Calculated properties

[transition-state theory on PBEsol] isolated Al adatom on Al(111) with in-surface Mn at a concentration of 1/4 ML (remark: not checked against measurements; the adatom is metastable, as it's lower once it enters or rearranges the surface; a lower route may have been missed; the adatom is partly embedded, or the surface buckles under it; the added element's arrangement is assumed): single-path hopping rate in the most favourable direction at 25 °C = 1.1e-06 s⁻¹, single-path hopping rate in the most favourable direction at 100 °C = 0.0072 s⁻¹, single-path hopping rate in the most favourable direction at 250 °C = 160 s⁻¹, single-path hopping rate in the most favourable direction at 400 °C = 42000 s⁻¹
[RPBE//r2SCAN+rVV10] previously adsorbate-free (110) face of GaAs loaded with 0.7 HBr per square nanometer, A = 1.35 nm² per surface cell (remark: r2SCAN+rVV10 missed its lab check on level shifts): E_vac(modified) − E_vac(unmodified), each relative to the potential deep in the slab = 0.25 eV
[r2SCAN+rVV10//rev-vdW-DF2] reaction SiH4* → SiH3* + H* on Ru/Si-terminated CsCl-type RuSi(110) precovered with 14.4 Si per nm², lateral cell area: 0.97 nm² (remark: the same calculation in rev-vdW-DF2 missed its lab check on clean surfaces' barriers; the surface itself rearranges; it binds differently on the clean surface): ΔE_TS relative to the clean surface (gas-phase reference for both) = 2.06 eV
[HISS] α-quartz SiO2, magnesium atom occupying a silicon lattice site next to lithium in an interstitial position, net spin moment: 2 μB for charge +1, 1 μB for charge 0 (remark: the spin is unsure; this method missed its lab check): (+1/0) donor level above the valence band = 1.79 eV, (+1/0) donor level below the conduction band = 7.18 eV